According to r2SCAN, MnP-type nickel germanide (remark: doubtful: it includes the strain energy of another functional's geometry) has a formation enthalpy of -0.27 eV per atom.

According to SevenNet-l3i5 (machine-learned potential), Pb₂ZrTiO₆ (PZT 50/50) in No. 123 has a formation enthalpy of -2.32 eV per atom.

At the PBE level, PdAu in No. 129 shows a formation enthalpy of -0.05 eV per atom.

At the LAK level, SnSi2O6 in C2 (remark: doubtful: it includes the strain energy of another functional's geometry) shows a formation enthalpy of -2.57 eV per atom.